bare W(110) surface, Mo(C6H6)2 adsorbed on a full inhibitor layer of aniline (bound by aniline → C6H6N* + ½ H2; 2.0 per nm²), less one molecule per cell,, 1.48 nm² cell, gas at 10 Pa / transition-state theory on rev-vdW-DF2//r²SCAN+rVV10 (remark: not checked against measurements; a structure isn't fully relaxed; with estimated vibrations) / log10 of the equilibrium fractional coverage by the intact molecule, ignoring reactions (250 °C): 0.0
bare Ru(0001) surface, bis(ethylcyclopentadienyl)ruthenium adsorbed on a full inhibitor layer of ethanol (bound by EtOH → C2H5O* + ½ H2; 5.7 per nm²), 1.57 nm² cell, gas at 10 Pa / transition-state theory on optB88-vdW//r²SCAN+rVV10 (remark: not checked against measurements; with estimated vibrations) / log10 of the equilibrium fractional coverage by the intact molecule, ignoring reactions (250 °C): -6.9
SiOCH, modeled as methylated amorphous SiO2 with 2.8 Si-CH3 and 1.4 OH per nm², 1,3-dimethylimidazol-2-ylidene adsorbed, 1.45 nm² cell, gas at 10 Pa / transition-state theory on ωB97M-V//r²SCAN+rVV10 (remark: not checked against measurements; one patch of a glass that a learned potential made; the slab may have a lower form) / log10 of the equilibrium fractional coverage by the intact molecule, ignoring reactions (250 °C): -2.7
OH-terminated amorphous Al2O3 (7.2 OH nm⁻²), aniline adsorbed, 1.11 nm² cell, gas at 10 Pa / transition-state theory on rev-vdW-DF2//r²SCAN+rVV10 (remark: not checked against measurements; one patch of a glass that a learned potential made; the slab has a lower form) / log10 of the equilibrium fractional coverage by the intact molecule, ignoring reactions (250 °C): -2.2
amorphous Si3N4 with 4.3 NH2 and 4.3 NH per nm², (dimethylamino)dimethyl(octyl)silane adsorbed, 2.33 nm² cell, gas at 10 Pa / transition-state theory on ωB97M-V//r²SCAN+rVV10 (remark: not checked against measurements; one patch of a glass that a learned potential made; the slab has a lower form) / log10 of the equilibrium fractional coverage by the intact molecule, ignoring reactions (250 °C): -5.2